Calculated properties

The point defect N_i in aluminium (Fm-3m) (most stable site, N next to 4 Al, N taken from NH3 with release of H2) was studied in r2SCAN meta-GGA (remark: this method missed its lab check on heats of solution), where its heat of solution without zero-point correction equals 0.17 eV and its dissolution energy including zero-point vibrational energy equals -0.24 eV.

lone Au atom on a substrate-free h-BN monolayer having a single vacancy at an B site was studied in HSE06+rVV10 on r2SCAN+rVV10 geometries (remark: not checked against measurements; assumes that the spin changes freely; leaving the opening costs more), where its cross-layer diffusion barrier starting at the landing site equals 0.83 eV.

Within scalar-relativistic CCSD(T), a two-atom system of uncharged Ca and Kr in free space (lowest electronic state found, relative to the separate atoms) (remark: not checked against measurements) is found to have a pair interaction energy at an interatomic distance of 0.9 Å of 208.9 eV, a pair interaction energy at an interatomic distance of 1 Å of 141.1 eV, a pair interaction energy at an interatomic distance of 1.2 Å of 69.83 eV, a pair interaction energy at an interatomic distance of 1.3 Å of 49.84 eV, a pair interaction energy at an interatomic distance of 1.4 Å of 35.81 eV and a pair interaction energy at an interatomic distance of 1.5 Å of 25.88 eV.

Within rev-vdW-DF2, the reaction Al(acac)I* → Al(acac)* + I* on Al-terminated θ-CuAl2(001) (acac: acetylacetonate) (remark: this method missed its lab check; the surface itself rearranges) is found to have an ETS − EIS, with the adsorbed reactant as initial state of 0.62 eV.

Within LAK on r2SCAN geometries, an O atom (bonded to 4 In at 2.12 to 2.43 Å) in amorphous mixed oxide of indium, gallium and zinc in the atomic proportions 10:1:1 (defect-free, quenched sample 1) (remark: such values missed their lab check; a learned potential made the glass) is found to have a NQCC C_Q for ¹⁷O of 1.93 MHz.

CsCl-type IrAl(110) roughened by a two-layer-high mound of about one monolayer of its own atoms (101 Å² surface cell) was studied in r2SCAN meta-GGA (remark: not checked against measurements; a wider cell would probably scatter more), where its share of surface-reflected electrons that conserve k∥ equals 0.77 and its R_inter (fraction of electrons reflected into another band) equals 0.12.

The point defect B_C in carbon (Fd-3m) (neutral, 1 unpaired electron, 1e20 defects/cm³) was studied in PBEsol (partly with r2SCAN force constants) + T-matrix and Boltzmann transport (remark: the same calculation in r2SCAN missed its lab check; leaves out scattering by the defect's spin or reorientation; the change in the bonds probably reaches beyond the atoms calculated; rough, as its electronic state depends on the k-points; the force constants are rough; sensitive to a small gap between the defect's levels), where its lattice thermal conductivity κL at 200 K equals 2350 W/m-K, its lattice thermal conductivity κL at 400 K equals 940 W/m-K and its lattice thermal conductivity κL at 600 K equals 671 W/m-K.

Within PBEsol on rescaled r2SCAN geometries, a freestanding 0.59-nm-diameter nanowire oriented along the [0001] direction of molybdenum monophosphide (P-6m2) (6 atoms per repeat, as Mo3P3, 300 K, current along the wire) (remark: not checked against measurements; very sensitive to the Fermi level) is found to have a ballistic conductance for a Fermi level shift of -0.2 eV of 1.00 G₀, a ballistic conductance for a Fermi level shift of -0.1 eV of 1.00 G₀, a ballistic conductance for a Fermi level shift of +0.1 eV of 2.06 G₀ and a ballistic conductance for a Fermi level shift of +0.2 eV of 2.19 G₀.

Sc-doped wurtzite GaN with Sc on 33.3% of cation sites (stress-free, one quasi-random Ga32Sc16N48 cell) was studied in HSE06 hybrid DFT (remark: not checked against measurements), where its ε⊥^S (static, E ⊥ c) equals 10.28 and its ε33^S (static) equals 12.72.

Within harmonic transition-state theory on RPBE//rev-vdW-DF2, the reaction Rh(C2H4)2(acac)* + H* → Rh(C2H4)2* + Hacac* on Rh(111) (Hacac: acetylacetone (enol), acac: acetylacetonate) (remark: only an estimate, as no saddle converged) is found to have a log10 of the site-normalized forward rate constant in s⁻¹ at unit coverages, 200 °C of 8.0, a log10 of the site-normalized forward rate constant in s⁻¹ at unit coverages, 300 °C of 9.3, a log10 of the site-normalized forward rate constant in s⁻¹ at unit coverages, 400 °C of 10.1 and a log10 of the backward rate constant in site⁻¹ s⁻¹ at 300 °C and unit coverages of 7.6.

Within r2SCAN-D4/SMD//B3LYP-D4, Si-F scission by OH⁻ (aq., Si(SiH3)3-F cluster for post-halogen-etch Si) (6 further explicit waters, etchant at 1 mol/L, associative path) (remark: this method missed its lab check; rough, as its top isn't a saddle) is found to have an overall free-energy barrier ΔG‡ (25 °C, largest climb from the reactants or any earlier minimum) of 23.9 kJ/mol and a log10 k (Eyring, per bond, k in s⁻¹, 25 °C, 1 M etchant) of 8.6.

An In atom (bonded to 5 O; 3.50 Å from the defect) at interstitial H (charge -1; as H on metal; nearest metals In at 1.7 Å, Ga at 2.3 Å, In at 3.0 Å, Ga at 3.2 Å and Ga at 3.2 Å) in non-crystalline In-Ga oxide of metal composition In:Ga = 3:1 was studied in HSE06 on r2SCAN geometries (remark: such values missed their lab check, which had only other elements; a learned potential made the glass; the structure isn't a minimum in HSE06; usually not the lowest form at this charge; includes a lasting rearrangement of the glass), where its ¹¹⁵In NMR quadrupolar coupling parameter C_Q equals -184 MHz.

Within scalar-relativistic r2SCAN, an isolated pair of neutral K and In atoms (lowest electronic state found, relative to the separate atoms) (remark: not checked against measurements) is found to have a pair interaction energy at an interatomic distance of 1.2 Å of 69.13 eV, a pair interaction energy at an interatomic distance of 1.3 Å of 47.98 eV, a pair interaction energy at an interatomic distance of 1.4 Å of 33.41 eV, a pair interaction energy at an interatomic distance of 1.5 Å of 23.37 eV, a pair interaction energy at an interatomic distance of 1.6 Å of 16.44 eV and a pair interaction energy at an interatomic distance of 1.8 Å of 8.254 eV.

Within r2SCAN meta-GGA, GaN:Se (P6_3mc, N_Se = 9.2×10²⁰ cm⁻³, substitutional on 2.08% of the N sublattice) (periodic array of neutral dopants, at the undoped r2SCAN lattice, no spin-orbit coupling) (remark: the same calculation in HSE06 missed its lab check) is found to have a Burstein–Moss shift of the undoped host at the same electron concentration in the rigid-band approximation of 1.330 eV, a rigid-band conductivity effective mass of the pure host at the same free-electron density of 0.420 m_0 and an unscreened plasma frequency ħω_p (rigid-band model of the undoped host, same electron density) of 1.73 eV.

tricarbonyl(2,3-dimethylbutadiene)ruthenium adsorbed on bare RuAl(110) (coverage 1.00 per nm², intact) was studied in r2SCAN+rVV10 (remark: at best metastable, as a reacted form is lower in r2SCAN+rVV10), where its shortest bond length between an Ru atom of the adsorbate and an Al atom of the surface equals 2.62 Å, its shortest bond length between an C atom of the adsorbate and an Al atom of the surface equals 2.23 Å, its shortest bond length between an C atom of the adsorbate and an Ru atom of the surface equals 1.97 Å, its shortest bond length between an O atom of the adsorbate and an Ru atom of the surface equals 2.21 Å, its largest change in ruthenium-carbon bond length on adsorption equals 0.252 Å and its largest change in carbon-oxygen bond length on adsorption equals 0.091 Å.

Within r2SCAN meta-GGA, an O atom (bonded to 1 In and 2 Ga; to 2 In and 2 Ga without the defect; 1.80 Å from the defect) at interstitial H (charge -1; as a hydroxyl; nearest metals Ga at 2.4 Å, Ga at 2.4 Å, In at 2.6 Å, In at 2.7 Å and In at 2.9 Å) in amorphous InGaZnO4 (cooled at 3 K/ps) (remark: such values missed their lab check; a learned potential made the glass; metals trap two of the electrons, and in HSE06 such forms are almost never as stable as charge +1) is found to have a NQCC C_Q for ¹⁷O of 3.30 MHz and an electric-field-gradient (EFG) asymmetry η of 0.66.

the gas-phase dissociative ionization e⁻ + SiH → Si + H⁺ + 2 e⁻ was studied in PBE0-D3(BJ)//ωB97X-D3(BJ) (remark: not checked against measurements), where its thermochemical threshold at 0 K equals 16.61 eV.

Within ωB97M-V//ωB97X-D3(BJ), O⁻ production by DEA to gas-phase ScO(OH) with Sc(OH) as the neutral fragment (remark: not checked against measurements; spin-contaminated) is found to have a thermochemical threshold at 0 K of 5.07 eV.

The point defect As_Ga in alpha-gallium(III) nitride (charge 0) was studied in r2SCAN meta-GGA (remark: such values missed their lab check), where its initial-state N 1s BE shift vs. the perfect crystal (avg. of 3 atoms, 1.9 Å from defect center) equals 0.68 eV, its defect-induced change in the 1s binding energy of one nitrogen atom 2.7 Å from the center of the defect (initial-state model, relative to the perfect crystal) equals -1.36 eV and its initial-state N 1s BE shift vs. the perfect crystal (avg. of 3 atoms, 5.0 Å from defect center) equals -0.56 eV.

Within optB88-vdW//rev-vdW-DF2, the elementary step CH3CO* + * → CH3C* + O* on Cu(111) (remark: not checked against measurements) is found to have a ΔEr (each adsorbed species calculated separately) of 0.93 eV.

Within HSE06 ΔSCF on r2SCAN geometries, an O atom (neighbours Zn at 1.95 Å (which has 4 O), In at 2.08 Å (4 O), In at 2.20 Å (6 O), Zn at 2.22 Å (5 O); 2.69 Å from the defect) at an O vacancy holding one H (charge +1; as H on metal; the missing O was bonded to 1 In and 3 Zn; nearest metals In at 2.0 Å, Zn at 2.1 Å, Zn at 2.2 Å, Zn at 2.7 Å and Zn at 3.2 Å) in amorphous mixed oxide of indium, gallium and zinc in the atomic proportions 3:1:1 (remark: not checked against measurements; a learned potential made the glass; without the cell's charged background, about 0.2 eV higher per unit of positive charge) is found to have a ΔEB(O 1s) with respect to the pristine-film O average of 0.09 eV.

An O atom (bonded to 2 In and 2 Zn; 3.00 Å from the defect) at interstitial H (charge -1; as H on metal; nearest metals Zn at 1.7 Å, In at 1.9 Å, Zn at 2.5 Å, Zn at 3.2 Å and In at 3.3 Å) in non-crystalline In-Zn oxide of metal composition In:Zn = 1:1 was studied in HSE06 on r2SCAN geometries (remark: such values missed their lab check; a learned potential made the glass; usually not the lowest form at this charge), where its NQCC C_Q for ¹⁷O equals 2.91 MHz.

Within rev-vdW-DF2, the cleavage of cyclo[CH(SiI)CHCHCHCH]* to C5H5* and SiI* over Si-terminated RhSi(011) (MnP-type cell with b < a < c) (remark: not checked against measurements) is found to have a ΔEr (each adsorbed species calculated separately) of 0.67 eV.

The point defect Co_i in monoclinic hafnium dioxide (P21/c) (net spin 1 μB at charge +2 and 2 μB at charge +1) was studied in DD-r2SCAN + one-dimensional multiphonon theory with HSE06 coupling (remark: a lower electronic state was found; other routes probably dominate; such values missed their lab check badly, and real capture can be far faster), where its direct non-radiative multiphonon capture cross-section for electrons at 300 K, defect initially in charge state +2 equals 5.2e-24 cm².

Within optB88-vdW//rev-vdW-DF2, Al(CH3)2Cl* dissociation to Al(CH3)2* + Cl* on the Al3Sc(111) surface exposing both Al and Sc (remark: this method puts whole depositions too far uphill) is found to have a ΔEr (each adsorbed species calculated separately) of -0.12 eV.

Within LC-ωPBE-D3(BJ)/SMD//B3LYP-D4, Si–O bond scission in Si(CH3)2(OH)-OSi(OH)3, a molecular model of low-k organosilicate glass, via acidic hydrolysis with H3O⁺ in water (3 further explicit waters, etchant at 1 mol/L, associative path) (remark: this method missed its lab check; probably too high, as the hydronium must stay beside the bond) is found to have an overall free-energy barrier ΔG‡ (25 °C, largest climb from the reactants or any earlier minimum) of 102.9 kJ/mol and a log10 k (Eyring, per bond, k in s⁻¹, 25 °C, 1 M etchant) of -5.2.

Within r2SCAN+rVV10, the reaction SiH2Cl2(g) → SiH2Cl* + Cl* (dissociative adsorption; the two halves go to facing atoms of two dimer rows) at whichever two nearby dimer atoms give the lowest path (bare Ge and bare Ge) on clean Ge(001)-2×1, strained by +1.5% in its plane (2.64 nm² cell) is found to have a length of the newly formed Si-Ge bond in the product of 2.38 Å and a length of the newly formed Cl-Ge bond in the product of 2.22 Å.

Interstitial oxygen diffusion in titanium monosilicide (Pnma) (in the fastest direction, along [010], under 1 bar of O2, as if the solution stayed dilute and no compound formed) was studied in RPBE + harmonic transition-state theory on rescaled r2SCAN geometries and vibrations (remark: not checked against measurements; beyond the dilute limit, so only a formal value), where its log₁₀ of the permeability Φ (atoms m⁻¹ s⁻¹) at 100 °C equals 20.0, its log₁₀ of the permeability Φ (atoms m⁻¹ s⁻¹) at 400 °C equals 18.9 and its log₁₀ of the permeability Φ (atoms m⁻¹ s⁻¹) at 800 °C equals 18.4.

An O atom (bonded to 4 In; to 5 In without the defect; 3.57 Å from the defect) at an O vacancy (charge 0; the missing O was bonded to 3 In and 1 Zn; nearest metals In at 1.8 Å, Zn at 2.4 Å, In at 2.6 Å, In at 2.7 Å and In at 3.0 Å) in non-crystalline In-Zn oxide of metal composition In:Zn = 5:1 was studied in r2SCAN meta-GGA (remark: such values missed their lab check; a learned potential made the glass; it may ionize in a larger cell), where its NQCC C_Q for ¹⁷O equals -1.76 MHz and its electric-field-gradient (EFG) asymmetry η equals 0.33.

Within harmonic transition-state theory on RPBE//rev-vdW-DF2, the reaction Si3H8* + Cl* → SiH3SiH2SiH2* + HCl* on Si-terminated C54-TiSi2(111) precovered with 10.3 Cl per nm² (1.36 nm² cell) (remark: the surface itself rearranges; the layer rearranges into a lower form than its reference; an adsorbed state may be short-lived; the layer has a lower arrangement that the search missed; the barrier may be too high, as the path starts above the reactants' lowest state; may include a further rebuilding of the surface) is found to have a log10 of the backward rate constant in site⁻¹ s⁻¹ at 300 °C and unit coverages of -9.1.

Within ωB97X-D3(BJ), gaseous NC4H8⁻ (singlet, anion of: the neutral radical of the pyrrolidino ligand) is found to have a zero point energy (ZPE) of 3.089 eV.

Within RPBE on r2SCAN geometries, the γ-line for a rigid shift of 1/2[1-10] on the (111) plane of iridium (Fm-3m) (remark: not checked against measurements) is found to have an unstable stacking fault energy γ_usf with relaxation only normal to the slip plane of 1149 mJ/m².